Crystal & Space group & Case & Method & Calculated VBM–CBM gap [eV] \\
\hline
AgIn$_2$PSe$_2$ & I$\bar{4}$m2, #119 & +1% biaxial strain in the (001) plane, other dimensions held & optPBE-vdW & 0.00 \\
Lu$_2$C$_3$N$_6$ & C2/m, #12 & - & HLE17 & 3.52 \\